Calculated properties

Crystal; Symmetry; Case; Functional; Result
Ba2AuO2Cl; R-3m; -; HSE; "C44 12.50 GPa; Poisson's ratio ν_H in the Hill approximation 0.347; polycrystalline longitudinal elastic wave velocity v_l 3.359 km s⁻¹; polycrystalline transverse sound velocity 1.624 km s⁻¹; Debye temperature Θ_D from the average sound velocity 183.3 K"
In2AlNP2(010) slab; Imm2; 9.8 Å thick film; r²SCAN; ionization potential (IP) 4.66 eV
La2ZnRhO6(010) slab; P2_1/c; 8.5 Å thick film; HSE; largest on-site spin moment 0.595 μ_B
TiV7O16; P1; -; BEEF-vdW; magnetic moment per atom 0.29 Bohr magnetons per atom